Calculated properties

At the r²SCAN level, tetragonal RuZn₂ (#141) shows a spin wave stiffness of 682 meV Å² and an exchange stiffness of 6.3 pJ/m.
According to r²SCAN, hexagonal Sc₅In₄ (#193) has a spin wave stiffness of 257 meV Å² and an exchange stiffness of 0.48 pJ/m.
According to r²SCAN, CaNi4Zn (P-6m2) has a spin wave stiffness of 400 meV Å² and an exchange stiffness of 2.3 pJ/m.
According to r²SCAN, cubic Ba₂LaRhO₆ (#225) has a spin wave stiffness of 445 meV Å² and an exchange stiffness of 2.3 pJ/m.
According to r²SCAN, tetragonal Bi₂FeO₆ (#136) has a spin wave stiffness of 115 meV Å² and an exchange stiffness of 1.7 pJ/m.
According to r²SCAN, Ni2InO4 (Fd-3m) has a spin wave stiffness of 262 meV Å² and an exchange stiffness of 4.1 pJ/m.
At the r²SCAN level, trigonal CaMnSbO₆ (#163) shows a spin wave stiffness of 475 meV Å² and an exchange stiffness of 3.4 pJ/m.
According to r²SCAN, orthorhombic HfTaCo₂ (#63) has a spin wave stiffness of 542 meV Å² and an exchange stiffness of 10 pJ/m.
According to r²SCAN, Nb3Au (Pm-3n) has a spin wave stiffness of 439 meV Å² and an exchange stiffness of 1.7 pJ/m.
According to r²SCAN, rhombohedral Ti₂Co₃Ni (#166) has a spin wave stiffness of 947 meV Å² and an exchange stiffness of 14 pJ/m.
According to r²SCAN, orthorhombic YNi₄Pt (#65) has a spin wave stiffness of 770 meV Å² and an exchange stiffness of 6.8 pJ/m.
According to r²SCAN, orthorhombic WCrNiIr (#47) has a spin wave stiffness of 2030 meV Å² and an exchange stiffness of 16 pJ/m.
At the r²SCAN level, cubic YAg₃Ni₄O₁₂ (#204) shows a spin wave stiffness of 449 meV Å² and an exchange stiffness of 3.6 pJ/m.
According to r²SCAN, V6MoRu5 (Cmmm) has a spin wave stiffness of 2030 meV Å² and an exchange stiffness of 15 pJ/m.
According to r²SCAN, CaAg2InF8 (P2/m) has a spin wave stiffness of 90 meV Å² and an exchange stiffness of 0.23 pJ/m.
According to r²SCAN, cubic ZrTiCo₄ (#216) has a spin wave stiffness of 338 meV Å² and an exchange stiffness of 7.0 pJ/m.